Calculations on Ag₂SiSe₃ [No. 14] with DD-RSH-CAM with spin-orbit coupling yield a computed bandgap difference (lowest direct − fundamental, DD-RSH-CAM) of 0.05 eV.